zinc-blende GaP in F-43m, Si on Ga's site next to Si on Ga's site, charge +1, C2v symmetry, local vibrational mode: the 4th highest of 6, shared by the defect's Si and Si; DFT-r2SCAN; modal KE fraction on the other defect Si 0.26; mode kinetic energy fraction on one of the two defect Si atoms 0.25; fraction of the mode's kinetic energy on a P atom 2.29 Å from the defect's Si atom (larger fraction of 2 such atoms) 0.10; squared amplitude of the normalised mass-weighted eigenvector on a P atom 2.29 Å from the defect Si, smaller of 2 such values 0.10; fraction of the mode's kinetic energy on a P atom 2.28 Å from the defect's Si atom (largest fraction among 4 such atoms) 0.06; mode KE fraction on one P at 2.28 Å from defect Si (2nd highest of 4 values) 0.06
cubic carbon (C) in Fd-3m, Va_C-H_i complex, charge -2, Cs symmetry, local vibrational mode: the 2nd highest of 2, a bend or wag of H across its bond to C; DFT-r2SCAN (remark: may depend on the cell's size and k-points); mode kinetic energy fraction on the defect H 0.76; kinetic energy distribution (KED) fraction for one carbon atom 1.10 Å from the defect's hydrogen 0.10; angle of the mode eigenvector to a ⟨110⟩ axis at the defect's hydrogen atom 0 deg
4H-silicon carbide in P63mc, As_Si-Mg_Si complex, 4H polytype, charge -1, C1 symmetry, local vibrational mode: the 5th highest of 5, mostly of atoms other than the defect's Mg, in a phonon gap; DFT-r2SCAN (remark: the structure may be metastable in r2SCAN); kinetic energy distribution (KED) fraction for one carbon atom 2.09 Å from the defect's magnesium 0.69; mode kinetic energy fraction on the defect Mg 0.09
β-gallium oxide, Li_Ga-N_O complex, charge +1, at a 3-fold site of O and a 4-fold site of Ga, C1 symmetry, local vibrational mode: the only one, mainly a stretch of O-N; DFT-r2SCAN; mode kinetic energy fraction on the defect N 0.56; mode kinetic energy fraction on O at 1.28 Å from the defect's N 0.44
sinoite (disilicon dinitride oxide), Al_Si-Al_Si complex, charge 0, C1 symmetry, local vibrational mode: the 2nd highest of 2, mainly a stretch of N-Al, in a phonon gap; DFT-r2SCAN (remark: may lie within the host's longitudinal optical band); mode kinetic energy fraction on N at 1.86 Å from the defect's Al 0.68; mode kinetic energy fraction on the defect Al 0.11; fractional contribution to the mode kinetic energy from an Al atom in the neighbourhood of the defect 0.10
zinc-blende gallium arsenide in F-43m, Ga_As-Li_i complex, charge 0, Cs but nearly C3v symmetry, local vibrational mode: the 4th highest of 4, mostly of atoms other than the defect's Li; DFT-r2SCAN (remark: may lie within the host's longitudinal optical band); fractional contribution to the mode kinetic energy from a Ga atom in the neighbourhood of the defect 0.40; kinetic energy distribution (KED) fraction for one gallium atom 2.49 Å from the defect's lithium 0.36; mode kinetic energy fraction on the defect Li 0.05; mode kinetic energy fraction on As at 2.54 Å from the defect's Li 0.04
wurtzite gallium nitride in P63mc, Li_i, charge +1, C3v symmetry, local vibrational mode: the highest of 2, 2-fold degenerate, in a phonon gap; DFT-r2SCAN; mode kinetic energy fraction on the defect Li 0.37; KE(N)/KE(mode) for N at 1.95 Å from defect Li (maximum over 3 such atoms) 0.11; fraction of the mode's kinetic energy on an N atom 1.95 Å from the defect's Li (2nd largest fraction among 3 such atoms) 0.10; fractional contribution to the mode's kinetic energy from the 3rd largest contributor of 3 nitrogen atoms 1.95 Å from the defect's lithium 0.10; fraction of the mode's kinetic energy on a nearby N atom (largest contribution among 3 such atoms) 0.05; fraction of the mode's kinetic energy on a nearby N atom (2nd largest contribution among 3 such atoms) 0.04
hexagonal lanthanum oxide in P-3m1, Si_La-Va_La complex, charge -2, C1 but nearly Cs symmetry, local vibrational mode: the 5th highest of 5, mostly of atoms other than the defect's Si; DFT-r2SCAN (remark: may lie within the host's longitudinal optical band); mode kinetic energy fraction on O at 1.65 Å from the defect's Si 0.40; KE(O)/KE(mode) for O at 1.67 Å from defect Si (higher ratio of 2 such atoms) 0.09; kinetic energy distribution (KED) fraction for the more weakly contributing of 2 O atoms located 1.67 Å from the defect Si 0.08; mode kinetic energy fraction on the defect Si 0.08; mode kinetic energy fraction on O at 1.64 Å from the defect's Si 0.06
tetragonal hafnium silicate (HfSiO4) in I41/amd, Al_Si-Va_O complex, charge 0, Cs symmetry, local vibrational mode: the highest of 2, in a phonon gap; DFT-r2SCAN; KE(O)/KE(mode) for O at 1.72 Å from defect Al (higher ratio of 2 such atoms) 0.30; kinetic energy distribution (KED) fraction for the more weakly contributing of 2 O atoms located 1.72 Å from the defect Al 0.30; mode kinetic energy fraction on the defect Al 0.21; angle between the c axis and the displacement of the defect Al atom 89 deg
wurtzite aluminum nitride in P63mc, Be_Al-Si_Al complex, charge 0, C1 symmetry, local vibrational mode: the 2nd highest of 2, mostly of atoms other than the defect's Si and Be, in a phonon gap; DFT-r2SCAN; mode kinetic energy fraction on the defect Be 0.09; mode kinetic energy fraction on N at 1.78 Å from the defect's Si 0.09; mode kinetic energy fraction on N at 1.82 Å from the defect's Be 0.07; mode kinetic energy fraction on N at 1.79 Å from the defect's Be 0.04; mode kinetic energy fraction on N at 1.80 Å from the defect's Si 0.04
zinc-blende ZnSe, Cl_Se-H_i complex, charge 0, C2v symmetry, local vibrational mode: the 3rd highest of 4, a bend or wag of H across its bonds to Zn and Zn; DFT-r2SCAN; mode kinetic energy fraction on the defect H 0.98; angle of the mode eigenvector to a ⟨110⟩ axis at the defect's hydrogen atom 0 deg
diamond-cubic Ge in Fd-3m, N on Ge's site next to Si on Ge's site, at the measured lattice, charge -1, Cs symmetry, local vibrational mode: the 4th highest of 5; DFT-r2SCAN; kinetic energy distribution (KED) fraction for one germanium atom 2.40 Å from the defect's silicon 0.02; angle of the mode eigenvector to a ⟨111⟩ axis at the defect's silicon atom 21 deg
tungstenite (tungsten disulfide) in P63/mmc, C_S, 2H polytype, at the measured lattice, charge -2, C3v symmetry, local vibrational mode: the 3rd highest of 3, mostly of atoms other than the defect's C, in a phonon gap; DFT-r2SCAN; fraction of the mode's kinetic energy on a W atom 2.03 Å from the defect's C atom (largest fraction among 3 such atoms) 0.28; mode KE fraction on one W at 2.03 Å from defect C (2nd highest of 3 values) 0.27; squared amplitude of the normalised mass-weighted eigenvector on a W atom 2.03 Å from the defect C, 3rd largest of 3 such values 0.26
zinc-blende aluminum arsenide, C_As-Te_As complex, charge 0, Cs symmetry, local vibrational mode: the 4th highest of 13 found about its light atoms, mostly of atoms other than the defect's C; DFT-r2SCAN (remark: further local modes may be missing; may lie within the host's longitudinal optical band); mode kinetic energy fraction on Al at 2.00 Å from the defect's C 0.21; KE(Al)/KE(mode) for Al at 2.03 Å from defect C (maximum over 3 such atoms) 0.20; fraction of the mode's kinetic energy on an Al atom 2.03 Å from the defect's C (2nd largest fraction among 3 such atoms) 0.20; fractional contribution to the mode's kinetic energy from the 3rd largest contributor of 3 aluminum atoms 2.03 Å from the defect's carbon 0.19
ZB indium phosphide, P_In-P_In complex, charge 0, C1 symmetry, local vibrational mode: the 15th highest of 15 found about its light atoms, in a phonon gap; DFT-r2SCAN (remark: further local modes may be missing); share of the mode's kinetic energy on the defect's P with the longer distance to its nearest P 0.25; fractional contribution to the mode kinetic energy from one P neighbor 2.29 Å from the defect's P 0.14; fractional contribution to the mode kinetic energy from one P neighbor 2.28 Å from the defect's P 0.09; fractional contribution to the mode kinetic energy from an In atom in the neighbourhood of the defect 0.07; angle of the eigenvector from a ⟨110⟩ direction on the defect's P with the longer distance to its nearest P 19 deg
2H-tungsten diselenide in P63/mmc, O_Se-P_Se complex, 2H polytype, at the measured lattice, charge 0, C1 symmetry, local vibrational mode: the highest of 7; DFT-r2SCAN; mode kinetic energy fraction on the defect O 0.94; angle between the c axis and the displacement of the defect O atom 7 deg
bromellite (beryllium oxide), B_Be-B_Be complex, charge 0, C1 symmetry, local vibrational mode: the highest of 2, mainly a stretch of O-B; DFT-r2SCAN; modal KE fraction on the defect B with the smaller d_min(B–O) 0.55; mode kinetic energy fraction on O at 1.40 Å from the defect's B 0.30; modal KE fraction on the defect B with the larger d_min(B–O) 0.05; angle of the mode eigenvector to the c axis at the defect boron atom lying closer to its nearest oxygen neighbour 60 deg
theta-alumina, Ga_Al-Si_Al complex, charge -1, C1 symmetry, local vibrational mode: the only one, mainly a stretch of O-Si; DFT-r2SCAN; mode kinetic energy fraction on O at 1.65 Å from the defect's Si 0.73; mode kinetic energy fraction on the defect Si 0.11; fractional contribution to the mode kinetic energy from an Al atom in the neighbourhood of the defect 0.08
rock-salt magnesium oxide, B_Mg-B_Mg complex, charge +2, Ci symmetry, local vibrational mode: the 6th highest of 8, mostly of atoms other than the defect's B and B; DFT-r2SCAN; modal KE fraction on the other defect B 0.03; mode kinetic energy fraction on one of the two defect B atoms 0.03
bixbyite scandium oxide, Al_Sc-N_O complex, charge +4, C1 symmetry, local vibrational mode: the 2nd highest of 6 found about its light atoms, an asymmetric O-N-O stretch; DFT-r2SCAN; mode kinetic energy fraction on the defect N 0.59; KE(O)/KE(mode) for O at 1.33 Å from defect N (higher ratio of 2 such atoms) 0.20; kinetic energy distribution (KED) fraction for the more weakly contributing of 2 O atoms located 1.33 Å from the defect N 0.17; angle of the mode eigenvector to a ⟨110⟩ axis at the defect's nitrogen atom 5 deg
α-quartz GeO2 in P3121, P on Ge's site next to a vacancy of O, charge -1, C1 symmetry, local vibrational mode: the 7th highest of 7, in a phonon gap; DFT-r2SCAN; fraction of the mode's kinetic energy on a nearby Ge atom (smaller contribution of 2 such atoms) 0.04
zinc-blende SiGe, P_Ge-F_i complex, an ordered alloy, charge 0, C3v symmetry, local vibrational mode: the 2nd highest of 5, 2-fold degenerate; DFT-r2SCAN; fraction of the mode's kinetic energy on a nearby Ge atom (smaller contribution of 2 such atoms) 0.03
cubic boron arsenide in F-43m, H_i, charge 0, C3v symmetry, local vibrational mode: the 3rd highest of 4, mostly of atoms other than the defect's H, in a phonon gap; DFT-r2SCAN (remark: less sure, as it changed much with one k-point); kinetic energy distribution (KED) fraction for one boron atom 1.21 Å from the defect's hydrogen 0.55; mode kinetic energy fraction on the defect H 0.03; fraction of the mode's kinetic energy on a nearby B atom (largest contribution among 3 such atoms) 0.02; mode kinetic energy fraction on As at 1.73 Å from the defect's H 0.02; fraction of the mode's kinetic energy on a nearby B atom (2nd largest contribution among 3 such atoms) 0.02; normalised kinetic energy distribution (KED) weight of the B atom contributing 3rd most to the mode out of 3 nearby 0.02
cubic zinc telluride, H_i, charge -1, C2v symmetry, local vibrational mode: the 2nd highest of 4; DFT-r2SCAN; mode kinetic energy fraction on the defect H 0.99; angle of the mode eigenvector to a ⟨100⟩ axis at the defect's hydrogen atom 2 deg
ferroelectric orthorhombic hafnium oxide, O_i-O_i complex, charge +2, at a 3-fold site of O, C1 symmetry, local vibrational mode: the 3rd highest of 3, mainly a stretch of O-O; DFT-r2SCAN; fraction of the mode's kinetic energy on one O atom 1.48 Å from the defect O atom 0.48; share of the mode's kinetic energy (on the O with the 3rd shortest nearest-neighbour distance of the defect's 3) 0.47
zircon-type ZrSiO4, F_O-H_i complex, charge 0, C1 symmetry, local vibrational mode: the 2nd highest of 4, a bend or wag of H across its bond to Si; DFT-r2SCAN; mode kinetic energy fraction on the defect H 0.96; mode kinetic energy fraction on the defect F 0.02; fractional contribution to the mode kinetic energy from an O atom in the neighbourhood of the defect 0.02; angle between the c axis and the displacement of the defect H atom 51 deg
HZO (HfZrO4) in Pc, Ta_Hf-H_i complex, polar orthorhombic phase, Hf and Zr in alternate (001) planes, charge -1, C1 symmetry, local vibrational mode: the 3rd highest of 3; DFT-r2SCAN; mode kinetic energy fraction on the defect H 0.90; mode kinetic energy fraction on O at 2.17 Å from the defect's H 0.04
monoclinic ZrO2 in P21/c, Cl on O's site next to interstitial O, charge +1, at a 3-fold site of O, C1 symmetry, local vibrational mode: the only one, mainly a stretch of O-O; DFT-r2SCAN; fraction of the mode's kinetic energy on one O atom 1.48 Å from the defect O atom 0.50; mode kinetic energy fraction on the defect O 0.49